Simulation summary

Ta2SiGe (Pmm2), neutral Ta vacancy (next to 4 Ge, 2 Si and 6 Ta), 32-atom cell, from the pure elements by DFT (LDA) (remark: doubtful: it includes the strain energy of another functional's geometry) -> formation energy 2.52 eV